Calculated properties

According to DFT (PBEsol), a neutral Sb-on-As antisite in In3As2Sb in P-3m1 (24-atom cell) has a mean outward displacement of first-shell atoms from the defect site of 0.112 Å and a max. displacement of host atoms of 0.135 Å.

At the DFT (r2SCAN) level, a neutral Al-on-Ca antisite (20-fold site) in Ca3Pt7Al2 in C2/m (36-atom cell) shows a mean outward displacement of first-shell atoms from the defect site of -0.014 Å and a max. displacement of host atoms of 0.396 Å.

According to hybrid DFT (HSE06), a neutral chlorine vacancy in Ca1 Cl6 Cs1 Sb1 in P312, No. 149 (simulation box of 27 atoms) has a mean outward displacement of first-shell atoms from the defect site of 0.117 Å and a max. displacement of host atoms of 0.748 Å.

According to DFT (r2SCAN), a neutral O vacancy (site 5 of 5) in Sr3CaFe4O12 in Amm2 (40-atom cell) has a mean outward displacement of first-shell atoms from the defect site of 0.043 Å and a max. displacement of host atoms of 0.445 Å.

According to DFT (r2SCAN), a neutral titanium vacancy (10-fold site) in Ni1 Rh1 Sb2 Ti2 in R3m, No. 160 (simulation box of 24 atoms) has a mean outward displacement of first-shell atoms from the defect site of -0.001 Å and a max. displacement of host atoms of 0.111 Å.

At the DFT (r2SCAN) level, a neutral copper vacancy (site 1 of 4) in Al2 Cu9 Ge1 in P4/mmm, No. 123 (simulation box of 48 atoms) shows a mean outward displacement of first-shell atoms from the defect site of -0.029 Å and a max. displacement of host atoms of 0.040 Å.

According to DFT (r2SCAN), a neutral hydrogen vacancy in Br1 H1 N2 Sr4 in R-3m, No. 166 (simulation box of 32 atoms) has a mean outward displacement of first-shell atoms from the defect site of 0.033 Å and a max. displacement of host atoms of 0.034 Å.

According to DFT (r2SCAN), a neutral aluminum vacancy (11-fold site) in Al5 Co1 Nb1 in P4/mmm, No. 123 (simulation box of 28 atoms) has a mean outward displacement of first-shell atoms from the defect site of -0.044 Å and a max. displacement of host atoms of 0.285 Å.

According to DFT (r2SCAN), a neutral W vacancy (site 1 of 3) in W3Mo in I4/mmm (32-atom cell) has a mean outward displacement of first-shell atoms from the defect site of -0.022 Å and a max. displacement of host atoms of 0.039 Å.

At the DFT (r2SCAN) level, neutral antisite aluminum on the copper sublattice in Al4 Cu1 Ni2 Pt1 in Pmmm, No. 47 (simulation box of 32 atoms) shows a mean outward displacement of first-shell atoms from the defect site of 0.018 Å and a max. displacement of host atoms of 0.129 Å.

According to DFT (r2SCAN), a neutral Pd-on-Ru antisite in RuPt4Pd3 in I4/mmm (32-atom cell) has a mean outward displacement of first-shell atoms from the defect site of 0.025 Å and a max. displacement of host atoms of 0.035 Å.

According to DFT (r2SCAN), neutral antisite lanthanum on the cobalt sublattice in Co1 La1 Sb2 in P4/nmm, No. 129 (simulation box of 32 atoms) has a mean outward displacement of first-shell atoms from the defect site of 0.382 Å and a max. displacement of host atoms of 0.407 Å.

According to r2SCAN+D3(BJ), a neutral Hf vacancy (next to 3 S) in Hf3SSeTe4 in P3m1 (36-atom cell) (remark: doubtful: the cell, or its vacuum, may be too small for this result) has a mean outward displacement of first-shell atoms from the defect site of 0.040 Å and a max. displacement of host atoms of 0.442 Å.

According to DFT (r2SCAN), a neutral Al vacancy in PtAlO4 in I41md (24-atom cell) has a mean outward displacement of first-shell atoms from the defect site of 0.099 Å and a max. displacement of host atoms of 0.215 Å.

According to DFT (r2SCAN), neutral antisite germanium on the molybdenum sublattice in ordered W0.5Mo0.5Ge0.5Si1.5 in P4mm, No. 99 (simulation box of 24 atoms) has a mean outward displacement of first-shell atoms from the defect site of 0.062 Å and a max. displacement of host atoms of 0.096 Å.

At the DFT (r2SCAN) level, neutral antisite zinc on the cadmium sublattice in Cd1 S3 Zn2 in Imm2, No. 44 (simulation box of 30 atoms) shows a mean outward displacement of first-shell atoms from the defect site of -0.160 Å and a max. displacement of host atoms of 0.169 Å.

At the DFT (r2SCAN) level, a neutral Nb vacancy (site 4 of 6) in TaNb6C3N4 in Cm (42-atom cell) shows a mean outward displacement of first-shell atoms from the defect site of 0.160 Å and a max. displacement of host atoms of 0.214 Å.

At the DFT (r2SCAN) level, a neutral strontium vacancy in strontium tellurate (SrTeO4) in I4_1/a, No. 88 (simulation box of 24 atoms) shows a mean outward displacement of first-shell atoms from the defect site of 0.239 Å and a max. displacement of host atoms of 0.682 Å.

At the hybrid DFT (HSE06) level, a neutral oxygen vacancy (site 1 of 6) in ordered Al2Ge0.5Si0.5O5 in Amm2, No. 38 (simulation box of 48 atoms) shows a mean outward displacement of first-shell atoms from the defect site of 0.017 Å and a max. displacement of host atoms of 0.242 Å.

According to DFT (r2SCAN), a neutral indium vacancy (site 1 of 2) in In3 N8 Sc2 Y3 in C2/m, No. 12 (simulation box of 32 atoms) has a mean outward displacement of first-shell atoms from the defect site of 0.126 Å and a max. displacement of host atoms of 0.141 Å.

According to DFT (r2SCAN), neutral antisite phosphorus on the gallium sublattice (site 4 of 4) in Al2 Ga4 N5 P1 in Cm, No. 8 (simulation box of 36 atoms) has a mean outward displacement of first-shell atoms from the defect site of -0.295 Å and a max. displacement of host atoms of 0.510 Å.

According to DFT (r2SCAN), a neutral Ag vacancy (12-fold site) in SrAg5Al7 in Cm (26-atom cell) has a mean outward displacement of first-shell atoms from the defect site of -0.032 Å and a max. displacement of host atoms of 0.199 Å.

According to r2SCAN+rVV10, a neutral W-on-Se antisite (next to 2 Mo and 1 V) in WMo2VSe8 in Pmm2 (24-atom cell) has a mean outward displacement of first-shell atoms from the defect site of -0.060 Å and a max. displacement of host atoms of 0.185 Å.

At the DFT (r2SCAN) level, neutral antisite lithium on the sodium sublattice in ordered Na0.5Li0.5TaS2 in P-3m1, No. 164 (simulation box of 72 atoms) shows a mean outward displacement of first-shell atoms from the defect site of -0.036 Å and a max. displacement of host atoms of 0.037 Å.